With HSE06, we obtain for Hf0.5Zr0.5O2:(Sr,Ta) in the polar Pca2₁ phase, on 6.25% and 12.5% of cation sites respectively (zero stress, single Hf13Zr13Ta4Sr2O64 SQS, single domain, axis 1 ∥ long axis, axis 3 ∥ P (fluorite reference)) (remark: not checked against measurements) a stiffness tensor element c44 of 82 GPa, a stiffness tensor element c55 of 63 GPa and a stiffness tensor element c66 of 104 GPa.

Calculations on polar orthorhombic (Pca21) Hf0.75Zr0.25O2 with Ca on 3.12% of the cation sites and compensating vacancies on 1.56% of the O sites (stress-free, one quasi-random Hf23Zr8CaO63 cell, single domain, axis 1 the long one and 3 along the polarization as counted from fluorite) with HSE06 (remark: not checked against measurements) yield a stiffness tensor element c44 of 91 GPa, a stiffness tensor element c55 of 81 GPa and a stiffness tensor element c66 of 120 GPa.

Calculations on Hf0.5Zr0.5O2:(Sc,V) in the polar Pca2₁ phase, on 9.38% and 9.38% of cation sites respectively (zero stress, single Hf13Zr13Sc3V3O64 SQS, single domain, axis 1 ∥ long axis, axis 3 ∥ P (fluorite reference)) with r2SCAN (remark: not checked against measurements) yield a stiffness tensor element c44 of 74 GPa, a stiffness tensor element c55 of 39 GPa and a stiffness tensor element c66 of 56 GPa.

With r2SCAN+rVV10, we obtain for Sc-doped polar orthorhombic ZrO2 (Pca2₁) with Sc on 12.5% of cation sites and charge-compensating vacancies on 3.12% of O sites ((111) film, 0% biaxial strain, Zr28Sc4O62 SQS cell, single domain, axis 1 = long axis, axis 3 ∥ P (fluorite reference)) (remark: not checked against measurements; the polar phase is strongly distorted) a stiffness tensor element c44 of 61 GPa, a stiffness tensor element c55 of 56 GPa and a stiffness tensor element c66 of 83 GPa.

With LDA, we obtain for Tb-doped polar orthorhombic ZrO2 (Pca2₁) with Tb on 12.5% of cation sites and charge-compensating vacancies on 3.12% of O sites (zero stress, single Zr28Tb4O62 SQS, single domain, axis 1 ∥ long axis, axis 3 ∥ P (fluorite reference)) (remark: not checked against measurements; a more distorted form of the stress-free polar phase is lower) a stiffness tensor element c44 of 66 GPa, a stiffness tensor element c55 of 66 GPa and a stiffness tensor element c66 of 98 GPa.

Calculations on polar orthorhombic (Pca21) HfO2 with Mg on 3.12% of the cation sites and Nb on 6.25% of the cation sites (stress-free, one quasi-random Hf29Nb2MgO64 cell, single domain, axis 1 the long one and 3 along the polarization as counted from fluorite) with PBEsol (remark: not checked against measurements) yield a stiffness tensor element c44 of 88 GPa, a stiffness tensor element c55 of 88 GPa and a stiffness tensor element c66 of 128 GPa.

With r2SCAN+rVV10, we obtain for Hf0.5Zr0.5O2:(Ge,Ce) in the polar Pca2₁ phase, on 3.12% and 3.12% of cation sites respectively (zero stress, single Hf15Zr15GeCeO64 SQS, single domain, axis 1 ∥ long axis, axis 3 ∥ P (fluorite reference)) (remark: not checked against measurements) a stiffness tensor element c44 of 88 GPa, a stiffness tensor element c55 of 84 GPa and a stiffness tensor element c66 of 122 GPa.

With PBEsol, we obtain for polar orthorhombic (Pca21) HfO2 with La on 12.5% of the cation sites and compensating vacancies on 3.12% of the O sites, with the dopants filling adjacent cation planes in turn, normal to the polar phase's a axis (stress-free, Hf28La4O62 cell, single domain, axis 1 the long one and 3 along the polarization as counted from fluorite) (remark: not checked against measurements) a stiffness tensor element c44 of 72 GPa, a stiffness tensor element c55 of 69 GPa and a stiffness tensor element c66 of 93 GPa.

With HSE06, we obtain for Hf0.5Zr0.5O2:(Ca,Ta) in the polar Pca2₁ phase, on 3.12% and 6.25% of cation sites respectively (zero stress, single Zr15Hf14Ta2CaO64 SQS, single domain, axis 1 ∥ long axis, axis 3 ∥ P (fluorite reference)) (remark: not checked against measurements) a stiffness tensor element c44 of 92 GPa, a stiffness tensor element c55 of 85 GPa and a stiffness tensor element c66 of 126 GPa.

With r2SCAN, we obtain for HfO2:(Y,V) in the polar Pca2₁ phase, on 3.12% and 3.12% of cation sites respectively (zero stress, single Hf30YVO64 SQS, single domain, axis 1 ∥ long axis, axis 3 ∥ P (fluorite reference)) (remark: not checked against measurements) a stiffness tensor element c44 of 88 GPa, a stiffness tensor element c55 of 75 GPa and a stiffness tensor element c66 of 119 GPa.

With r2SCAN, we obtain for Na-doped polar orthorhombic Hf0.5Zr0.5O2 (Pca2₁) with Na on 6.25% of cation sites and charge-compensating vacancies on 4.69% of O sites (zero stress, single Hf15Zr15Na2O61 SQS, single domain, axis 1 ∥ long axis, axis 3 ∥ P (fluorite reference)) (remark: not checked against measurements) a stiffness tensor element c44 of 65 GPa, a stiffness tensor element c55 of 60 GPa and a stiffness tensor element c66 of 81 GPa.

With r2SCAN+rVV10, we obtain for polar orthorhombic (Pca21) Hf0.5Zr0.5O2 with Gd on 12.5% of the cation sites and F on 6.25% of the anion sites (stress-free, one quasi-random Hf14Zr14Gd4O60F4 cell, single domain, axis 1 the long one and 3 along the polarization as counted from fluorite) (remark: not checked against measurements) a stiffness tensor element c44 of 85 GPa, a stiffness tensor element c55 of 84 GPa and a stiffness tensor element c66 of 116 GPa.